Computed values

| Compound | Space group | Case | Functional | Remark | Result |
|---|---|---|---|---|---|
| YAG (Al5Y3O12) | Ia-3d | substitutional C impurity at the O site (C_O) | r²SCAN | this charge state isn't settled | C–O nearest-neighbour bond length for charge +6 1.25 Å; Δr(C) from the lattice site, q = +6 2.65 Å |
| rhombohedral AlLaO3 | - | substitutional C impurity at the La site (C_La) | HSE | - | C–O nearest-neighbour bond length for charge -3 1.60 Å; Δr(C) from the lattice site, q = -3 1.28 Å |